- NH2/NH-terminated β-Si3N4(0001) (6.0 NH2 nm⁻², 6.0 NH nm⁻²), band of the rock of CH3 bonded to N (the highest in wavenumber of 4 such; 2 modes per cell) at the reacting site after the step N-H* + HfCp(NMe2)3 → N-Hf(C5H5)(NMe2)2* + HNMe2, cell area 1.5 nm²: rev-vdW-DF2 (remark: not checked against measurements; the product may have lower forms) infrared intensity (per cell, field normal to the surface) 3.4 km/mol